When a Ru_W[0] center (site 3 of 3) in orthorhombic RuW5Ta6 [No. 71] (24-site supercell, all Δμ = 0 relative to the elemental phases) is calculated with PET-OMat-S (machine-learned potential), the E_form is -0.89 eV.
We ran optB86b-vdW on a v_Sn[0] center (10-fold site) in rhombohedral Sn4BaSb2 [No. 166] (28-site supercell, all Δμ = 0 relative to the elemental phases) (remark: doubtful: it includes the strain energy of another functional's geometry) and found that its E_form is 0.09 eV.
When a Ga_Sc[0] center in trigonal Ga2Ni2ScLa [No. 164] (24-site supercell, all Δμ = 0 relative to the elemental phases) is calculated with HSE06 hybrid DFT (remark: doubtful: it includes the strain energy of another functional's geometry), the E_form is 0.76 eV.
We ran MACE-MPA-0 (machine-learned potential) on a Pt_Ca[0] center (20-fold site) in monoclinic Al2Pt7Ca3 [No. 12] (36-site supercell, all Δμ = 0 relative to the elemental phases) and found that its E_form is 2.23 eV.
When a Mn_i[0] center in trigonal FeMn4Ge3 [No. 162] (32-site supercell, all Δμ = 0 relative to the elemental phases) is calculated with r2SCAN meta-GGA, the E_form is 2.02 eV.
When a neutral Zn vacancy (site 2 of 3) in Ag6Zn6Sn [C2/m] (26-atom cell, from the pure elements) is calculated with r2SCAN meta-GGA, the E_form is 0.64 eV.
We ran DFT (PBEsol) on a Nb_Te[0] center in hexagonal NbLiTe2 [No. 194] (32-site supercell, all Δμ = 0 relative to the elemental phases) and found that its E_form is 4.90 eV.
When a v_As[0] center (site 4 of 4) in rhombohedral Al3Ga2PAs4 [No. 160] (70-site supercell, all Δμ = 0 relative to the elemental phases) is calculated with WC (remark: doubtful: it includes the strain energy of another functional's geometry), the E_form is 3.67 eV.
We ran DFT (PBEsol) on a neutral Ti vacancy in TiPtAl [P63/mmc] (36-atom cell, from the pure elements) and found that its E_form is 1.96 eV.
When a N_C[0] center in monoclinic PbC2N2S2 [No. 15] (28-site supercell, all Δμ = 0 relative to the elemental phases) is calculated with r2SCAN meta-GGA, the E_form is 1.52 eV.
We ran PET-OMAD-S (machine-learned potential) on a Mo_Cu[0] center (next to 9 Al and 3 W) in trigonal Al8Cu2MoW [No. 149] (36-site supercell, all Δμ = 0 relative to the elemental phases) and found that its E_form is -0.93 eV.
We ran HSE06 hybrid DFT on a v_Ti[0] center in tetragonal Pt2Ta5Ti [No. 115] (32-site supercell, all Δμ = 0 relative to the elemental phases) (remark: doubtful: it includes the strain energy of another functional's geometry) and found that its E_form is 3.29 eV.